DFT results

When a Zn atom (bonded to 5 O; 3.18 Å from the defect) at interstitial H (charge -1; as H on metal; nearest metals Zn at 1.7 Å, In at 1.9 Å, In at 3.1 Å, Zn at 3.2 Å and In at 3.2 Å) in amorphous indium gallium zinc oxide with an atomic ratio of In:Ga:Zn = 4:1:1 is calculated with LAK on r2SCAN geometries (remark: such values missed their lab check; a learned potential made the glass; usually not the lowest form at this charge), the quadrupole coupling C_Q of ⁶⁷Zn is 11.7 MHz.
When the boron-gallium pair (B_Si–Ga_Si) in 4H-silicon carbide (global-minimum configuration found for each charge state) is calculated with HSE06 (remark: the pair may not be bound; not checked against measurements), the change in formation energy at a hydrostatic volume change of -1.5% (charge -2, Fermi level at the valence band top) is -34 meV, the change in formation energy at a hydrostatic volume change of +1.5% (charge -2, Fermi level at the valence band top) is 29 meV, the change in formation energy at -2% biaxial strain in the (001) plane (charge -2, Fermi level at the valence band top) is -260 meV, the change in formation energy at +2% biaxial strain in the (001) plane (charge -2, Fermi level at the valence band top) is -133 meV, the change in formation energy at -1% strain under uniaxial stress along [100] in the most favourable orientation (charge -2, Fermi level at the valence band top) is -159 meV and the change in formation energy at +1% strain under uniaxial stress along [100] in the most favourable orientation (charge -2, Fermi level at the valence band top) is -66 meV.